Calculated properties

LAK ΔSCF on r2SCAN geometries predicts that the nearest metal to an H on metal at an O vacancy holding one H (charge -1; with two electrons trapped on metals) in low-density non-crystalline InGaZnO4 (mass density 4.75 g/cm³) (remark: not checked against measurements; a learned potential made the glass; without the cell's charged background, about 0.2 eV higher per unit of positive charge; most sites may ionize in a larger cell; some sites include a lasting rearrangement of the glass; most sites are probably less stable than at charge +1) has an average Ga 2p binding energy shift for 16 sites occupied by Ga, with respect to the Ga average in the defect-free film of -0.12 eV, a lowest Ga 2p binding energy shift among 16 Ga sites with respect to the Ga average in the defect-free film of -0.58 eV and a highest gallium 2p binding-energy shift among the 16 sites occupied by gallium, with that element's mean in the defect-free film taken as zero of 0.60 eV. r2SCAN ΔSCF on HSE06 geometries predicts that a Ga atom (bonded to 3 N at 1.86 to 1.88 Å; 0.0 Å from the defect's centre; 1.1 Å into the GaN from the interface at the Ga face (0001) of GaN) at a Ga dangling bond (backed by three N) (charge +1; 1.1 Å into the GaN from the interface at the Ga face (0001) of GaN) in a stack of Si3N4/GaN (polar faces) (remark: atoms' shifts narrowly missed their lab check; one small model of the interface) has a ΔEB(Ga 2p) with respect to the mean EB inside the GaN without the defect of 1.24 eV. LAK ΔSCF on r2SCAN geometries gives a Ga atom (with a share of the trapped electrons; neighbours O at 1.87, 1.92 and 1.92 Å; nearest metal Zn at 2.56 Å; 1.68 Å from the defect) at an O vacancy (charge 0; the missing O was bonded to 1 In, 1 Ga and 2 Zn; nearest metals Ga at 1.7 Å, Zn at 1.7 Å, Zn at 1.9 Å, In at 2.8 Å and Ga at 3.5 Å) in a-InGaZnO (In:Ga:Zn = 1:3:6) (remark: not checked against measurements; a learned potential made the glass) a core-electron binding energy shift ΔCEBE of Ga 2p from the Ga mean in the defect-free film of -0.35 eV. HSE06 ΔSCF on r2SCAN geometries predicts that a Ga atom (with a share of the trapped electrons; neighbours O at 1.83, 1.92 and 2.01 Å; nearest metal Ga at 2.55 Å; 2.94 Å from the defect) at interstitial H (charge -1; as a hydroxyl; nearest metals Ga at 2.5 Å, Ga at 2.6 Å, Ga at 2.9 Å, Ga at 3.0 Å and Zn at 3.2 Å) in a-InGaZnO (In:Ga:Zn = 1:2:1) (remark: not checked against measurements; a learned potential made the glass; metals trap two of the electrons, and in HSE06 such forms are almost never as stable as charge +1; without the cell's charged background, about 0.2 eV higher per unit of positive charge) has a core-electron binding energy shift ΔCEBE of Ga 2p from the Ga mean in the defect-free film of -0.50 eV. HSE06 ΔSCF gives the mean line of the regular Ga atoms inside the Al0.25Ga0.75N in a stack of pseudomorphic Al0.25Ga0.75N/GaN(0001) (remark: one small model of the interface; the alloy is an ordered stand-in; includes this model's interface dipole) a Ga 2p core-level shift with respect to the mean binding energy in the GaN interior of 0.10 eV. HSE06 ΔSCF on r2SCAN geometries gives a Ga atom (neighbours O at 1.82, 1.86 and 1.96 Å; H at 1.61 Å; nearest metal Ga at 2.86 Å; 1.61 Å from the defect) at interstitial H (charge -1; as H on metal; nearest metals Ga at 1.6 Å, Ga at 2.0 Å, Ga at 2.8 Å, In at 3.2 Å and In at 3.2 Å) in amorphous In-Ga-O with In:Ga = 1:1 (remark: not checked against measurements; a learned potential made the glass; usually not the lowest form at this charge; without the cell's charged background, about 0.2 eV higher per unit of positive charge) a core-electron binding energy shift ΔCEBE of Ga 2p from the Ga mean in the defect-free film of -0.23 eV. HSE06 ΔSCF on r2SCAN geometries gives a Ga atom (neighbours O at 1.88, 1.91, 1.93, 2.01 and 2.02 Å; nearest metal Ga at 3.13 Å) in amorphous Ga-Zn-O with Ga:Zn = 1:1 (defect-free, quenched sample 2) (remark: not checked against measurements; a learned potential made the glass) a core-electron binding energy shift ΔCEBE of Ga 2p from the Ga mean in the defect-free film of -0.12 eV. HSE06 ΔSCF on r2SCAN geometries predicts that a Ga atom (neighbours O at 1.85, 1.87 and 1.92 Å; H at 1.58 Å; nearest metal Zn at 2.81 Å; 1.58 Å from the defect) at an O vacancy holding one H (charge +1; as H on metal; the missing O was bonded to 2 Ga and 1 Zn; nearest metals Ga at 1.8 Å, Zn at 2.2 Å, Ga at 2.8 Å, Ga at 3.1 Å and Ga at 3.3 Å) in amorphous Ga-Zn-O with Ga:Zn = 2:1 (remark: not checked against measurements; a learned potential made the glass; without the cell's charged background, about 0.2 eV higher per unit of positive charge) has a core-electron binding energy shift ΔCEBE of Ga 2p from the Ga mean in the defect-free film of -0.11 eV. r2SCAN ΔSCF predicts that a Ga atom (with a share of the trapped electrons; neighbours O at 1.83, 1.88 and 2.03 Å; nearest metal In at 2.70 Å; 2.69 Å from the defect) at an O vacancy holding one H (charge -1; as H on metal; the missing O was bonded to 1 In and 2 Ga; nearest metals Ga at 1.8 Å, In at 2.0 Å, Ga at 2.7 Å, Ga at 3.0 Å and Ga at 3.5 Å) in amorphous In-Ga-O with In:Ga = 3:1 (remark: not checked against measurements; a learned potential made the glass; it may ionize in a larger cell; metals trap two of the electrons, and in HSE06 such forms are almost never as stable as charge +1; without the cell's charged background, about 0.2 eV higher per unit of positive charge) has a core-electron binding energy shift ΔCEBE of Ga 2p from the Ga mean in the defect-free film of -0.61 eV. LAK ΔSCF on r2SCAN geometries gives a Ga atom (neighbours O at 1.83, 1.83, 1.87 and 1.88 Å; nearest metal Ga at 2.91 Å; 2.17 Å from the defect) at an O vacancy (charge +2; the missing O was bonded to 4 Ga; nearest metals Ga at 2.1 Å, Ga at 2.2 Å, Ga at 2.3 Å, Ga at 2.4 Å and Ga at 3.3 Å) in Ga2O3 in the amorphous phase (remark: not checked against measurements; a learned potential made the glass; without the cell's charged background, about 0.2 eV higher per unit of positive charge) a core-electron binding energy shift ΔCEBE of Ga 2p from the Ga mean in the defect-free film of 0.43 eV. LAK ΔSCF on r2SCAN geometries predicts that a Ga atom (neighbours O at 1.81, 1.81 and 1.84 Å; H at 1.73 Å; nearest metal Zn at 2.72 Å; 1.73 Å from the defect) at an O vacancy holding two H (charge 0; as two H on metals; the missing O was bonded to 1 Ga and 2 Zn; nearest metals Zn at 1.8 Å, Zn at 1.9 Å, Ga at 2.4 Å, Zn at 3.3 Å and Ga at 3.3 Å) in a-InGaZnO (In:Ga:Zn = 1:1:4) (remark: not checked against measurements; a learned potential made the glass) has a core-electron binding energy shift ΔCEBE of Ga 2p from the Ga mean in the defect-free film of 0.43 eV. LAK ΔSCF on r2SCAN geometries gives a Ga atom (with a share of the trapped electrons; neighbours O at 1.87, 1.88 and 1.99 Å; nearest metal Ga at 2.65 Å; 2.61 Å from the defect) at an O vacancy holding one H (charge -1; as H on metal; the missing O was bonded to 1 In and 2 Ga; nearest metals Ga at 2.0 Å, In at 2.1 Å, Ga at 2.2 Å, Ga at 2.6 Å and Ga at 3.4 Å) in amorphous In-Ga-Zn oxide (In:Ga:Zn = 2:3:1) (remark: not checked against measurements; a learned potential made the glass; it may ionize in a larger cell; metals trap two of the electrons, and in HSE06 such forms are almost never as stable as charge +1; without the cell's charged background, about 0.2 eV higher per unit of positive charge) a core-electron binding energy shift ΔCEBE of Ga 2p from the Ga mean in the defect-free film of -0.97 eV. r2SCAN ΔSCF gives a random atom in a-InGaZnO (In:Ga:Zn = 3:1:1) (defect-free) (remark: not checked against measurements; a learned potential made the glass) an avg. ΔBE(Ga 2p) (8 sites, vs. mean Ga BE of the defect-free film) of -0.01 eV, a Ga 2p BE shift vs. the defect-free film's Ga mean (lowest of 8 sites) of -0.25 eV, a Ga 2p core-level shift (CLS) from the mean Ga 2p BE of the defect-free film, maximum across 8 sites of 0.49 eV, a 1σ scatter in ΔEB(Ga 2p) over 8 sites of 0.24 eV, a site-averaged Ga 2p CLS in 4-fold oxygen coordination (4 sites, site BE minus mean Ga BE in the defect-free film) of 0.04 eV and a site-averaged Ga 2p CLS in 5-fold oxygen coordination (4 sites, site BE minus mean Ga BE in the defect-free film) of -0.07 eV. LAK ΔSCF on r2SCAN geometries gives a Ga atom (neighbours O at 1.85, 1.86 and 1.87 Å; H at 1.57 Å; nearest metal Ga at 3.03 Å; 1.57 Å from the defect) at interstitial H (charge -1; as H on metal; nearest metals Ga at 1.6 Å, Ga at 2.4 Å, Zn at 2.4 Å, Ga at 2.8 Å and Zn at 2.9 Å) in amorphous In-Ga-Zn oxide (In:Ga:Zn = 1:3:2) (remark: not checked against measurements; a learned potential made the glass; usually not the lowest form at this charge; includes a lasting rearrangement of the glass; without the cell's charged background, about 0.2 eV higher per unit of positive charge) a core-electron binding energy shift ΔCEBE of Ga 2p from the Ga mean in the defect-free film of 0.08 eV. PBEsol ΔSCF on r2SCAN geometries gives the Na–Ga complex (Na_Zn–Ga_Zn) in wurtzite OZn (charge 0, atom: Ga with 4 O at 1.83 to 1.88 Å, part of the defect) (remark: such values missed their lab check, which had only other elements) a ΔEB(Ga 2p) relative to Ga_Zn (q = +1) of -0.49 eV. LAK ΔSCF on r2SCAN geometries gives a Ga atom (neighbours O at 1.79, 1.83, 1.88 and 1.90 Å; nearest metal Ga at 2.91 Å; 2.97 Å from the defect) at interstitial H (charge +1; as a hydroxyl; nearest metals Ga at 2.4 Å, Ga at 2.6 Å, In at 2.6 Å, Ga at 2.8 Å and Ga at 2.9 Å) in a-InGaZnO (In:Ga:Zn = 1:4:1) (remark: not checked against measurements; a learned potential made the glass; includes a lasting rearrangement of the glass; without the cell's charged background, about 0.2 eV higher per unit of positive charge) a core-electron binding energy shift ΔCEBE of Ga 2p from the Ga mean in the defect-free film of 0.44 eV. LAK ΔSCF on r2SCAN geometries predicts that a Ga atom (neighbours O at 1.77, 1.78 and 1.79 Å; nearest metal Zn at 3.07 Å; 2.04 Å from the defect) at an O vacancy (charge +2; the missing O was bonded to 1 Ga and 2 Zn; nearest metals Zn at 2.0 Å, Ga at 2.0 Å, Zn at 2.5 Å, Zn at 3.2 Å and Ga at 3.2 Å) in amorphous Ga-Zn-O with Ga:Zn = 1:5 (remark: not checked against measurements; a learned potential made the glass; without the cell's charged background, about 0.2 eV higher per unit of positive charge) has a core-electron binding energy shift ΔCEBE of Ga 2p from the Ga mean in the defect-free film of 1.19 eV. r2SCAN ΔSCF on HSE06 geometries gives a Ga atom (bonded to 3 O at 1.82 to 1.94 Å and 1 In at 2.59 Å; 1.5 Å from the defect's centre; 2.4 Å into the amorphous InGaZnO4 from the interface) at an O vacancy (charge 0; 1.3 Å into the amorphous InGaZnO4 from the interface) in a stack of a-SiO2/a-InGaZnO4 stack (remark: atoms' shifts narrowly missed their lab check; one small model of the interface; includes a wider rearrangement of the stack) a core-level shift (CLS) of Ga 2p from its mean binding energy inside the pristine (defect-free) amorphous InGaZnO4 of -0.93 eV. r2SCAN ΔSCF on HSE06 geometries predicts that a Ga atom (bonded to 1 O at 1.99 Å and 3 As at 2.45 to 2.63 Å; 0.7 Å into the GaAs from the interface) in a stack of HfO2/GaAs(110) interface (remark: atoms' shifts narrowly missed their lab check; one small model of the interface) has a Ga 2p core-level shift with respect to the mean binding energy in the GaAs interior of 0.37 eV. r2SCAN ΔSCF gives a Ga atom (with a share of the trapped electrons; neighbours O at 1.83, 1.87 and 1.91 Å; nearest metal Ga at 2.64 Å; 1.58 Å from the defect) at an O vacancy (charge 0; the missing O was bonded to 1 In and 2 Ga; nearest metals Ga at 1.6 Å, Ga at 1.6 Å, In at 2.1 Å, Zn at 3.2 Å and In at 3.2 Å) in a-InGaZnO (In:Ga:Zn = 2:1:1) (remark: not checked against measurements; a learned potential made the glass) a core-electron binding energy shift ΔCEBE of Ga 2p from the Ga mean in the defect-free film of -0.18 eV. r2SCAN ΔSCF on HSE06 geometries gives a Ga atom (bonded to 4 O at 1.84 to 1.87 Å; 3.9 Å into the amorphous InGa3Zn2O8 from the interface) in a stack of a-HfO2/a-InGa3Zn2O8 stack (remark: atoms' shifts narrowly missed their lab check; one small model of the interface) a Ga 2p CLS vs. mean BE inside a-InGa3Zn2O8 of -0.44 eV. PBEsol ΔSCF on r2SCAN geometries gives the N–Ga complex (N_O–Ga_Hf) in ordered Hf0.5Zr0.5O2 (Pc, monoclinic) (polar orthorhombic phase, Hf and Zr in alternate (001) planes, charge -2, on the O site with 2 Hf at 2.12 to 2.24 Å and 2 Zr at 2.15 to 2.26 Å, atom: Ga with 4 O at 1.94 to 2.30 Å and 1 N at 1.95 Å, part of the defect) (remark: such values missed their lab check, which had only other elements) a ΔEB(Ga 2p) relative to Ga_Hf (q = -1) of -0.38 eV. r2SCAN ΔSCF gives a missing As atom (V_As) in zinc-blende AsGa (F-43m, cubic) (charge -1, atom: Ga with 3 As at 2.49 to 2.70 Å and 1 Ga at 2.78 Å, 2.1 Å from the defect) (remark: such values missed their lab check, which had only other elements; one k-point can split like atoms by about 0.3 eV) a ΔEB(Ga 2p) relative to the perfect crystal of -0.48 eV, a Ga 2p BE shift due to initial-state effects, relative to the perfect lattice of -0.33 eV and a final-state contribution to the Ga 2p core-level shift relative to the perfect crystal of -0.15 eV. LAK ΔSCF on r2SCAN geometries predicts that a Ga atom (neighbours O at 1.80, 1.84, 1.99 and 2.05 Å; H at 1.68 Å; nearest metal Ga at 2.79 Å; 1.68 Å from the defect) at an O vacancy holding one H (charge -1; as H on metal; the missing O was bonded to 4 Ga; nearest metals Ga at 1.7 Å, Ga at 2.0 Å, Ga at 2.2 Å, Ga at 2.2 Å and Ga at 3.3 Å) in amorphous In-Ga-O with In:Ga = 1:2 (remark: not checked against measurements; a learned potential made the glass; it may ionize in a larger cell; metals trap two of the electrons, and in HSE06 such forms are almost never as stable as charge +1; without the cell's charged background, about 0.2 eV higher per unit of positive charge) has a core-electron binding energy shift ΔCEBE of Ga 2p from the Ga mean in the defect-free film of 0.07 eV. PBEsol ΔSCF on HSE06 geometries gives a Ga atom (bonded to 4 N at 1.88 to 2.29 Å; 2.0 Å from the defect's centre; 5.8 Å into the GaN from the interface at the N face (000-1) of GaN) at interstitial H (charge +1; 4.7 Å into the GaN from the interface at the Ga face (0001) of GaN) in a stack of SiO2 on the polar faces of GaN (remark: atoms' shifts narrowly missed their lab check; one small model of the interface) a ΔEB(Ga 2p) with respect to the mean EB inside the GaN without the defect of 1.01 eV, an initial-state component of the Ga 2p binding-energy shift, referenced to the average peak position inside the pristine GaN of 1.10 eV and a final-state contribution to the Ga 2p binding-energy shift relative to the mean line inside defect-free GaN of -0.09 eV. HSE06 ΔSCF on r2SCAN geometries predicts that a Ga atom (neighbours O at 1.85, 1.94, 2.05 and 2.10 Å; H at 1.59 Å; nearest metal Zn at 3.14 Å; 1.59 Å from the defect) at interstitial H (charge -1; as H on metal; nearest metals Ga at 1.6 Å, Ga at 2.4 Å, Zn at 2.4 Å, Zn at 2.9 Å and In at 3.2 Å) in a-InGaZnO (In:Ga:Zn = 5:1:6) (remark: not checked against measurements; a learned potential made the glass; usually not the lowest form at this charge; without the cell's charged background, about 0.2 eV higher per unit of positive charge) has a core-electron binding energy shift ΔCEBE of Ga 2p from the Ga mean in the defect-free film of -0.38 eV. r2SCAN ΔSCF gives a Ga atom (neighbours O at 1.92, 1.98, 1.99 and 2.02 Å; H at 1.61 Å; nearest metal Ga at 2.90 Å; 1.61 Å from the defect) at an O vacancy holding one H (charge -1; as H on metal; the missing O was bonded to 3 Ga; nearest metals Ga at 1.9 Å, Ga at 2.0 Å, Ga at 2.6 Å, Ga at 3.2 Å and Ga at 3.4 Å) in amorphous In-Ga-O with In:Ga = 1:5 (remark: not checked against measurements; a learned potential made the glass; metals trap two of the electrons, and in HSE06 such forms are almost never as stable as charge +1; without the cell's charged background, about 0.2 eV higher per unit of positive charge) a core-electron binding energy shift ΔCEBE of Ga 2p from the Ga mean in the defect-free film of -0.29 eV. r2SCAN ΔSCF gives a Ga atom (neighbours O at 1.83, 1.85, 1.86 and 1.89 Å; nearest metal In at 3.21 Å) in a-InGaZnO (In:Ga:Zn = 10:1:1) (defect-free, quenched sample 3) (remark: not checked against measurements; a learned potential made the glass) a core-electron binding energy shift ΔCEBE of Ga 2p from the Ga mean in the defect-free film of 0.08 eV. r2SCAN ΔSCF gives the H–P complex (H_i–P_N) in wurtzite GaN (P6_3mc, hexagonal) (charge +1, atom: Ga with 2 N at 1.85 Å, 1 H at 1.90 Å and 1 P at 2.18 Å, 1.9 Å from the defect) (remark: such values missed their lab check, which had only other elements) a ΔEB(Ga 2p) relative to the perfect crystal of 1.16 eV, a Ga 2p BE shift due to initial-state effects, relative to the perfect lattice of 1.50 eV and a final-state contribution to the Ga 2p core-level shift relative to the perfect crystal of -0.34 eV. LAK ΔSCF on r2SCAN geometries predicts that a Ga atom (with a share of the trapped electrons; neighbours O at 1.86, 1.87 and 1.90 Å; nearest metal In at 2.66 Å; 3.66 Å from the defect) at an O vacancy holding one H (charge -1; as H on metal; the missing O was bonded to 2 In and 1 Ga; nearest metals Ga at 1.7 Å, In at 2.1 Å, Zn at 2.7 Å, In at 3.4 Å and Zn at 3.5 Å) in amorphous In-Ga-Zn oxide (In:Ga:Zn = 4:2:3) (remark: not checked against measurements; a learned potential made the glass; it may ionize in a larger cell; metals trap two of the electrons, and in HSE06 such forms are almost never as stable as charge +1; includes a lasting rearrangement of the glass; without the cell's charged background, about 0.2 eV higher per unit of positive charge) has a core-electron binding energy shift ΔCEBE of Ga 2p from the Ga mean in the defect-free film of -0.68 eV. LAK ΔSCF on r2SCAN geometries gives a Ga atom (neighbours O at 1.84, 1.91, 2.07 and 2.20 Å; H at 1.68 Å; nearest metal Zn at 2.91 Å; 1.68 Å from the defect) at an O vacancy holding one H (charge +1; as H on metal; the missing O was bonded to 1 In, 1 Ga and 1 Zn; nearest metals Ga at 1.8 Å, Zn at 1.9 Å, In at 2.2 Å, In at 3.5 Å and Ga at 3.5 Å) in amorphous In-Ga-Zn oxide (In:Ga:Zn = 2:1:2) (remark: not checked against measurements; a learned potential made the glass; without the cell's charged background, about 0.2 eV higher per unit of positive charge) a core-electron binding energy shift ΔCEBE of Ga 2p from the Ga mean in the defect-free film of 0.32 eV. HSE06 ΔSCF on r2SCAN geometries gives a Ga atom (neighbours O at 1.86, 1.87, 1.89 and 1.91 Å; nearest metal Ga at 2.85 Å; 2.8 Å from the defect) at interstitial H (charge +1; as a hydroxyl; nearest metals Ga at 2.4 Å, Zn at 2.5 Å, Ga at 2.5 Å, Ga at 2.8 Å and In at 2.9 Å) in amorphous In-Ga-Zn oxide (In:Ga:Zn = 2:2:1) (remark: not checked against measurements; a learned potential made the glass; includes a lasting rearrangement of the glass; without the cell's charged background, about 0.2 eV higher per unit of positive charge) a core-electron binding energy shift ΔCEBE of Ga 2p from the Ga mean in the defect-free film of -0.11 eV.